DFT results

* stack of orthorhombic HfO2(100) on amorphous SiO2, interface index 2: TASK (remark: one small model of the interface; the same calculation in HSE06 missed its lab check) valence band offset (VBM of orthorhombic HfO2 less that of amorphous SiO2) 0.40 eV, conduction band offset (CBM of amorphous SiO2 less that of orthorhombic HfO2) 2.29 eV
* bare Ru(0001) slab, C atom (bonded to 3 H and C) of intact adsorbed RuCpEt(CO)2, at a coverage of 0.99/nm²: r2SCAN ΔSCF on r2SCAN+rVV10 geometries (remark: not checked against measurements; at best metastable, as a reacted form is lower) initial-state part of the C 1s shift (relative to C bonded to 3 H and C in gaseous RuCpEt(CO)2, after adding the adsorbate-free surface's work function) 0.98 eV
* W(110) (clean surface), H2O adsorbed on a full inhibitor layer of aniline (bound by aniline → C6H6N* + ½ H2; 2.0 per nm²), surface cell area 1.48 nm², p = 10 Pa: transition-state theory on r2SCAN+rVV10 (remark: this method missed its lab check on layers' densities and losses; includes a rearrangement of the surface) log10(equilibrium coverage) of the molecularly adsorbed species at 250 °C, as a fraction of sites and with reactions neglected -4.4
* SiH2F(ads) → SiH2(ads) + F(ads) on NiSi(111) with mixed Ni/Si termination: harmonic transition-state theory on r2SCAN+rVV10//rev-vdW-DF2 (remark: the same calculation in rev-vdW-DF2 missed its lab check on barriers) lg(k_fwd/s⁻¹) at 200 °C 6.9, lg(k_fwd/s⁻¹) at 300 °C 7.8, lg(k_fwd/s⁻¹) at 400 °C 8.5, log10(k_rev/s⁻¹) at 300 °C, per site at unit coverages 2.8